r²SCAN predicts that SI₂ (sulfur diiodide) [P4₂nm, tetragonal] (remark: without LO-TO splitting) has a top zone-centre optical mode of 270 cm-1. r2SCAN+rVV10 gives CdGaAlTe₄ [I4̄, tetragonal] (remark: without LO-TO splitting) a top zone-centre optical mode of 316 cm-1. r²SCAN gives Na4Ti3OsO12 [P21/c] (remark: without LO-TO splitting) a top zone-centre optical mode of 886 cm-1. r2SCAN+rVV10 gives LaO(ClO₂) [Pcca, orthorhombic] (remark: without LO-TO splitting) a top zone-centre optical mode of 847 cm-1. r²SCAN gives BaNdO(BO3) [Pm] (remark: without LO-TO splitting) a top zone-centre optical mode of 1365 cm-1. r2SCAN+rVV10 gives NaBeBO₃ [P6₃/m, hexagonal] (remark: without LO-TO splitting) a top zone-centre optical mode of 1273 cm-1. r²SCAN predicts that RbCaF3 [Pm-3m] (remark: without LO-TO splitting) has a top zone-centre optical mode of 416 cm-1. GGA-PBEsol gives Li3AlF6 [C2] (remark: without LO-TO splitting) a top zone-centre optical mode of 613 cm-1. r2SCAN+rVV10 predicts that Sr₃SnI₈ [R3̄m, rhombohedral] (remark: without LO-TO splitting) has a top zone-centre optical mode of 161 cm-1. r2SCAN+rVV10 predicts that 1T-Sc₂CCl₂ (remark: without LO-TO splitting) has a top zone-centre optical mode of 607 cm-1. r²SCAN gives TlCu₃S₂ [C2/m, monoclinic] (remark: without LO-TO splitting) a top zone-centre optical mode of 328 cm-1. r²SCAN predicts that Li₃Lu(BO₃)₂ [P3̄, trigonal] (remark: without LO-TO splitting) has a top zone-centre optical mode of 1241 cm-1.